DFT results

Compound  Space group  Theory  States at the Fermi level [per eV per atom]
Pd1 Rh8  I4/mmm  r²SCAN  1.40
Ag9Au2Zn  P4/mmm  r²SCAN  0.26
Al2 Pd7 Zr1  I4/mmm  r²SCAN  0.35
Cu6 Mg1 Sr2 Zn1  C2/m  r²SCAN  0.42
Co1 Ge1 Mn2  P4/mmm  r²SCAN  0.29
Pd2HfIn  P4/mmm  r²SCAN  0.48
Mg1 Sn1  Amm2  r²SCAN  0.42
F1 Te1 U1  P-6m2  r²SCAN  0.051
Cu1 Pd4 Zn3  I4/mmm  r²SCAN  0.31
As4 Hf1 Ni2 Pd2 Ti1 Zr1  Pm  r²SCAN  0.10
ErPdAs  Pnma  r²SCAN  0.015
Ba1 P2 Sn2  R-3m  r2SCAN+rVV10  0.014